Ba5In2O2(010) (C2/m, no. 12) / r2SCAN / r2SCAN energy change on adsorption of NH3 without dissociation -0.65 eV
Ba5CaTa36O96 (C2) / HSE06 / calculated bandgap 3.82 eV
Ti2TaMo2 (I4/mmm), (001) surface / r2SCAN (remark: on (001), O next to Ti, H to Mo and Ti) / r²SCAN co-adsorption energy of adjacent H2O fragments -2.69 eV
CdZnGe2P4 (I-4), (103) surface / r2SCAN (remark: may be polar) / surface energy per unit area 0.85 J/m²
ordered Ta0.875Nb0.125 (I4/mmm, no. 139) / r2SCAN / average volume per atom 18.1 Å³ per atom
ScV3O9(100) (C2/c, no. 15) / HSE06, as a correction to r²SCAN+rVV10 / ionisation energy calculated with HSE06 9.08 eV / electron affinity (EA) from the HSE06 hybrid functional 4.97 eV
Ba3Ru2O9 (R-3m) / r²SCAN+U / site magnetic moment (max.) 1.08 μB / J_s 0.00 T / unsigned degree of spin polarisation at E_F 0.00 % / energy advantage of parallel spin alignment over the best alternative arrangement -8 meV per magnetic atom
DyBiBr6 (C2, no. 5) / rev-vdW-DF2 (remark: 4f levels left out) / calculated bandgap 3.44 eV
CaGeN2 (I-42d, no. 122) / HSE06 / calculated direct band gap 4.04 eV / calculated E_gap with SO coupling 4.04 eV
ZnSnAsP (I212121, no. 24) / r2SCAN / crystal density 5.04 g cm⁻³ / decomposition energy (negative if stable) 5 meV atom⁻¹ / cohesive energy 3.01 eV per atom
In4Sn3O12 (P-1, no. 2), interstitial Si atom / the study of a defect (r²SCAN, against HSE06's band edges) / ΔH_f of the defect at E_F = E_VBM + E_g/2 in its most favorable growth limit -3.11 eV / ΔE_f of the interstitial (E_F at mid-gap, μ of the pure element) -6.69 eV
ordered Sc0.5Al0.5N (Pmc21, no. 26) / HSE06 / minimum vertical separation between the two lowest conduction bands near the CBM (HSE06, up to 5 eV) 0.30 eV
KGeIO6(0001) (P312, no. 149) / r2SCAN (remark: may be polar) / surface energy per unit area 1.16 J/m²
GdHfRh2 (Fm-3m, no. 225) / r2SCAN (remark: the magnetic order is undecided) / site magnetic moment (max.) 7.05 μB / J_s 1.11 T / unsigned degree of spin polarisation at E_F 13 % / energy advantage of parallel spin alignment over the best alternative arrangement 3 meV per magnetic atom
TmCuMo2O8 (P2/c, no. 13) / r2SCAN / bulk modulus K 105 GPa
Ba2ThO4 (Pbam, no. 55) / the study of doping limits (r²SCAN, against HSE06's band edges) / n-type dopability limit below the conduction-band minimum (CBM) -0.10 eV / E_F − E_V at the p-type doping limit 0.93 eV
CsCl-type GdCd (Pm-3m) / r2SCAN / average volume per atom 26.5 Å³ per atom
HgIn4P4S(11-20) (R3m, no. 160) / the study of adsorption in HSE06 (starting from r²SCAN's structures) / energy of oxygen adsorption with the Heyd–Scuseria–Ernzerhof (HSE06) functional 1.00 eV / energy of sulfur adsorption with the Heyd–Scuseria–Ernzerhof (HSE06) functional 0.10 eV / oxygen adsorption energy minus sulfur adsorption energy with the HSE06 hybrid functional 0.90 eV
GaRuO4 (P2/c, no. 13) / r2SCAN / net spin moment 0.00 μ_B/atom
Ca2Ru3O8 (C2/m) / r2SCAN / average volume per atom 12.8 Å³ per atom
Zn2AlO2N (Pca21) / r²SCAN+rVV10 / crystal density 5.04 g cm⁻³ / decomposition energy (negative if stable) 47 meV atom⁻¹ / cohesive energy 4.64 eV per atom
Co3Ni(0001) (P63/mmc, no. 194) / r2SCAN / E_ads(O) from r2SCAN -0.30 eV / E_ads(C) from r2SCAN 2.40 eV / r2SCAN adsorption energy of C relative to that of O 2.699 eV
Th2Ir5B4(010) (Fmmm, no. 69) / r2SCAN (remark: on the Th2Ir side of (010), with the saddle 0.55 eV below the gas) / r2SCAN activation energy for N2 dissociation from the gas phase 0.00 eV
Li3YPt2 (P-3m1, no. 164) / r2SCAN / enthalpy of formation -0.69 eV per atom
ordered Mg0.5Hg0.25Zn0.25S(110) (I-42m, no. 121) / r2SCAN / surface energy per unit area 0.53 J/m²
CrIrO4 (I41md, no. 109), neutral O monovacancy, μ_O at the O-rich limit / r2SCAN / ΔE_f 3.62 eV
Na2Ni3O5 (C2/m, no. 12) / r²SCAN+U / bulk modulus K 140 GPa
Y5Ge3C(11-20) (P63/mcm, no. 193) / r²SCAN+rVV10 / surface energy per unit area 1.39 J/m²
CaNiIn2(130) (Cmcm, no. 63), ISPIN = 1 / r2SCAN / surface energy per unit area 0.86 J/m²
ordered AgInTe1.5S0.5 (C2, no. 5) / r²SCAN+rVV10 / enthalpy of formation -0.37 eV per atom
Ba2GdMoO6 (C2/m, no. 12) / r²SCAN+U / calculated bandgap 0.87 eV
In3GaSnSb2Te (Cm, no. 8) / r²SCAN+rVV10 / average volume per atom 33.6 Å³ per atom